Computed values

Fe₅SbAs₃ in Imm2 was studied in PET-OMat-S (machine-learned potential), where its speed of sound (shear waves, polycrystal) equals 2.620 km s⁻¹ and its Debye temperature (elastic) equals 354.9 K.
Within DFT-PBEsol, PtCo₄Ir₃ in P4mm is found to have a speed of sound (shear waves, polycrystal) of 3.001 km s⁻¹ and a Debye temperature (elastic) of 429.8 K.
Mg₂BaS₃ in Immm was studied in DFT-PBEsol, where its speed of sound (shear waves, polycrystal) equals 3.056 km s⁻¹ and its Debye temperature (elastic) equals 358.2 K.
Cd3Hg9S10Se2 in Pm was studied in PET-OMAD-S (machine-learned potential), where its speed of sound (shear waves, polycrystal) equals 1.420 km s⁻¹ and its Debye temperature (elastic) equals 161.8 K.
Within PET-OMAD-S (machine-learned potential), Zn₆AuAg₃Rh₂ in I4mm is found to have a speed of sound (shear waves, polycrystal) of 1.964 km s⁻¹ and a Debye temperature (elastic) of 269.9 K.
Ir₄InY₃O₁₄ in R-3m was studied in SevenNet-l3i5 (machine-learned potential), where its speed of sound (shear waves, polycrystal) equals 3.007 km s⁻¹ and its Debye temperature (elastic) equals 436.0 K.
Within PET-MAD-S 1.6 (machine-learned potential), PbSnLa₄Ge₄ in P4/m is found to have a speed of sound (shear waves, polycrystal) of 1.985 km s⁻¹ and a Debye temperature (elastic) of 220.2 K.
Within MACE-MPA-0 (machine-learned potential), Al₄Au₄YSr₃ in Pm is found to have a speed of sound (shear waves, polycrystal) of 1.739 km s⁻¹ and a Debye temperature (elastic) of 202.7 K.
AgAl3In2Se8 in P-4 was studied in PET-OMAD-S+D3(BJ) (machine-learned potential), where its speed of sound (shear waves, polycrystal) equals 1.958 km s⁻¹ and its Debye temperature (elastic) equals 224.3 K.
Al₃As₂Sb in P6₃mc was studied in DFT-PBEsol, where its speed of sound (shear waves, polycrystal) equals 2.940 km s⁻¹ and its Debye temperature (elastic) equals 334.0 K.
Within DFT-PBEsol, Ni₄PdCo₂ in R-3m is found to have a speed of sound (shear waves, polycrystal) of 3.323 km s⁻¹ and a Debye temperature (elastic) of 494.3 K.
Hg₂AgPd₄Ta₂ in C2/m was studied in PET-OMAD-S (machine-learned potential), where its speed of sound (shear waves, polycrystal) equals 1.843 km s⁻¹ and its Debye temperature (elastic) equals 244.0 K.
Within PET-OMAD-S (machine-learned potential), SnW₆V₂ in Immm is found to have a speed of sound (shear waves, polycrystal) of 2.428 km s⁻¹ and a Debye temperature (elastic) of 324.4 K.
Within PET-OMat-S (machine-learned potential), Co₁₀Rh₃Ir₃ in C2 is found to have a speed of sound (shear waves, polycrystal) of 2.950 km s⁻¹ and a Debye temperature (elastic) of 418.1 K.
MgZn3Cd6S2Te8 in P1 was studied in PET-MAD-S 1.6 (machine-learned potential), where its speed of sound (shear waves, polycrystal) equals 1.741 km s⁻¹ and its Debye temperature (elastic) equals 185.8 K.
Within PET-OMat-S (machine-learned potential), CdCaCu₄Si₂Te₈ in Amm2 is found to have a speed of sound (shear waves, polycrystal) of 1.440 km s⁻¹ and a Debye temperature (elastic) of 156.9 K.
Within DFT-PBEsol, ScCo2Sn in P4/mmm is found to have a speed of sound (shear waves, polycrystal) of 2.858 km s⁻¹ and a Debye temperature (elastic) of 390.6 K.
Pb₂SrSe₃ in Immm was studied in DFT-PBEsol, where its speed of sound (shear waves, polycrystal) equals 1.964 km s⁻¹ and its Debye temperature (elastic) equals 211.9 K.
Ga₃NiCo₂ in P-3m1 was studied in DFT-PBEsol, where its speed of sound (shear waves, polycrystal) equals 2.175 km s⁻¹ and its Debye temperature (elastic) equals 323.2 K.
Within PET-MAD-S 1.6 (machine-learned potential), Sr₄Ba₄SiGe₃ in P-43m is found to have a speed of sound (shear waves, polycrystal) of 1.938 km s⁻¹ and a Debye temperature (elastic) of 188.1 K.
Within DFT-PBEsol, Mn3Fe4 in I4/mmm is found to have a speed of sound (shear waves, polycrystal) of 3.467 km s⁻¹ and a Debye temperature (elastic) of 523.8 K.
Mo₂As₂P in Imm2 was studied in PET-MAD-S 1.6 (machine-learned potential), where its speed of sound (shear waves, polycrystal) equals 3.729 km s⁻¹ and its Debye temperature (elastic) equals 477.1 K.
Within MACE-MPA-0 (machine-learned potential), Ni₅Pd₄CoFe in Cm is found to have a speed of sound (shear waves, polycrystal) of 2.765 km s⁻¹ and a Debye temperature (elastic) of 394.2 K.
Within DFT-PBEsol, Al₂Ga₂ZnMgO₈ in Imm2 is found to have a speed of sound (shear waves, polycrystal) of 4.298 km s⁻¹ and a Debye temperature (elastic) of 663.7 K.